Crystal	Method	dTS(B-Cl), breaking bond [Å]	Rigid-slab imaginary frequency at the first-order saddle point, given as a positive number [cm⁻¹]	net adsorbate charge at the transition state from Bader analysis [e]	ZPE correction to the forward barrier [eV]
B–Cl bond cleavage in adsorbed BCl on Co(0001), leaving B* and Cl*	rev-vdW-DF2	2.23	168	-0.39	-0.02
the reaction BH2Cl* → BH2* + Cl* on Mo(111)	rev-vdW-DF2	2.17	159	-0.92	-0.02
surface reaction BHCl_ads → BH_ads + Cl_ads on single-crystal Ru(0001)	rev-vdW-DF2	2.40	147	-0.39	-0.02